Q: What does PBE give for a two-dimensional (2D) nanosheet of Fe2SSe [P4mm] (2-layer) (remark: doubtful)?
A: The E_vac − EF is 4.3 eV.

Task: estimate the HSE06@PBE result for a two-dimensional (2D) nanosheet of beta-H2CdO2 (1L).
Answer: ionization energy 5.7 eV